Simulation summary

Crystal	Space group	System	Theory	Remark	Result
KNa2Sb(110)	#225	5.4 Å film	HISS	doubtful: it includes the strain energy of another functional's geometry	specific surface energy 0.30 J/m2
Ag11CuSn3Sb	Pmm2	neutral Sb-on-Ag antisite (site 5 of 6), 32-atom cell, from the pure elements	DFT-HSE06	doubtful: it includes the strain energy of another functional's geometry	defect formation energy 1.16 eV
MgHfSb(001)	#129	7.3 Å film	DFT (LDA)	-	WF 3.75 eV
Nb5Si3	Fmmm	Cu substituting for Si (site 1 of 3), 1 in 12	DFT-PBEsol	-	D(E) averaged from about 0.4 eV below to about 0.4 eV above E_F 0.403 states/eV per atom
TiPo(11-20)	#194	7.4 Å film	r2SCAN+D3(BJ)+SOC	-	WF 3.90 eV
V6SiC3	#11	-	DFT-r2SCAN	-	a 8.693 Å; lattice constant b 2.985 Å; c-axis lattice parameter 8.788 Å
Rb2TeCl2Br4	I4/m	(101) surface, 6.1 Å film	SCAN+rVV10	-	ionisation energy 6.40 eV
Ti2Sn(001)	#63	6.6 Å film	r2SCAN+D3(BJ)	-	D(E) averaged from about 0.2 eV below to about 0.2 eV above E_F 1.678 states/eV per atom
Co5Si(110)	#123	7.3 Å film	PBEsol+DMFT	-	maximum dynamically screened moment of a d shell in the paramagnetic state 1.449 Bohr magnetons; instantaneous d-shell moment (maximum over sites) 1.816 Bohr magnetons; effective mass enhancement 3.299
In2GaP2Sb	Imm2	-	vdW-DF-C09	doubtful: it includes the strain energy of another functional's geometry	E_form -0.16 eV/atom
Ba4Sr4Si3Ge	#215	-	DFT-PBEsol	-	E_form -0.35 eV/atom
In4SeS3	#1	-	vdW-DF3-opt2	doubtful: it includes the strain energy of another functional's geometry	energy relative to the composition-weighted average of InSe and InS in their C2/m forms 4.437 meV atom⁻¹
HgTlF6	#2	isolated sheet, 2 layers	r2SCAN+D3(BJ)	-	WF 9.17 eV
Sr2In2O5	C2/m	-	DFT-PBEsol	-	Debye temperature from elastic constants 386.1 K
Cu3Zn	Pm-3m	-	DFT-PBEsol	-	D(E) averaged from about 0.2 eV below to about 0.2 eV above E_F 0.289 states/eV per atom; ⟨v_F⟩ 10.65 10⁵ m/s
beta-TiCu4(100)	-	8.9 Å film	DFT-r2SCAN	-	specific surface energy 1.93 J/m2
Hg3InGa2Te3I3	#157	-	r2SCAN+D3(BJ)	-	CBM effective mass 0.14 m0
V4Ru4Ir5	I4/m	-	DFT-PBEsol	-	elastic stiffness coefficient c33 462.8 GPa; elastic stiffness coefficient c44 202.2 GPa; Poisson's ratio ν_H in the Hill approximation 0.285; longitudinal sound speed in the polycrystalline material 5.934 km/s; shear sound speed (polycrystalline) 3.252 km/s; Debye temperature from elastic constants 453.1 K
Na2UTeO7	#40	Pb_Na center (8-fold site), 1 in 8	DFT-PBEsol	-	net spin magnetic moment per cell 1 Bohr magnetons; highest spin moment of any atom 0.192 Bohr magnetons
β-Ti3Au	#223	Pd_Au center, 1 in 16	DFT-r2SCAN	-	a 5.080 Å; ⟨d⟩ from the doped site to its 12 NNs 2.823 Å; lattice volume change on a per-atom basis -0.144 %
MgSc7Rh2Ag6	#107	-	DFT-PBEsol	-	D(E) averaged from about 0.4 eV below to about 0.4 eV above E_F 0.815 states/eV per atom; energy relative to the composition-weighted average of Sc4RhAg3 and Mg4RhAg3 in their P4/mmm forms 4.526 meV atom⁻¹
Sr5Ge2Sb	Fmmm	neutral Ge vacancy, 32-atom cell, from the pure elements	DFT-r2SCAN	-	defect formation energy 2.63 eV
W2B	I4/mcm	(101) surface, 7.2 Å film	DFT-PBEsol	-	WF 4.40 eV
MgRuO3	#182	-	MACE-MPA-0 (machine-learned potential)	-	Voigt–Reuss–Hill shear modulus 51.61 GPa; VRH Young's modulus 136.3 GPa; elastic stiffness coefficient c11 175.4 GPa; elastic stiffness coefficient c12 88.17 GPa; elastic stiffness coefficient c13 77.40 GPa; elastic stiffness coefficient c33 344.4 GPa